Computed values

| Formula | Symmetry | Functional | Result |
|---|---|---|---|
| Pd5Ag | Pmmn | r2SCAN | Pd 4d projected DOS at the Fermi level (states/eV per Pd atom) 1.22; Ag 4d projected DOS at the Fermi level (states/eV per Ag atom) 0.16 |
| Co3As | Cmcm, No. 63 | r2SCAN | small-sphere absorption in water over the 400–700 nm range 16 μm²/μm³; small-sphere absorption in water over the 700–1350 nm range 4.0 μm²/μm³ |
| KSrMnBr5 | C2/c, No. 15 | r2SCAN+U+rVV10 shifted to the HSE06 gap | refractive index at 589 nm normal to the bc plane 1.71; RI at 589 nm (along b) 1.73; RI at 589 nm (along c) 1.73 |
| Fr2Zn2Se3 | C2/m | r2SCAN+rVV10 shifted to the HSE06 gap | theoretical absorption threshold measured from the band-gap energy 0.26 eV; photon energy at which the direct absorption coefficient reaches 10 μm⁻¹ 3.59 eV; 589 nm absorption coefficient due to k-conserving transitions 0.31 per μm; maximum theoretical PV efficiency for a 0.5-micrometer-thick absorber (direct absorption only) 15.3 % |
| Rb3Na2ReO6 | C2/m, No. 12 | r2SCAN + SOC | spin splitting of the valence band 0.00 meV; valence-band spin-splitting coefficient α 0.00 eV Å; conduction band spin-splitting energy 0.00 meV; SOC-induced spin-splitting parameter α (conduction band) 0.00 eV Å |
| TiRh4Ga3 | P4/mmm, No. 123 | r2SCAN | average partial charge on titanium by Bader partitioning 1.54 e; average partial charge on rhodium by Bader partitioning -0.80 e; average partial charge on gallium by Bader partitioning 0.55 e |
| Ba3AlGe3 | Imm2, No. 44 | r2SCAN | lightness in the CIE L*a*b* color space 69; colour parameter a* -1; CIELAB yellow-blue coordinate b* -4; chroma C* 4 |
| C16H24MnN6O10S4 | P-1, No. 2 | r2SCAN+rVV10 | site-resolved magnetic moment (Mn) 4.23 Bohr magnetons |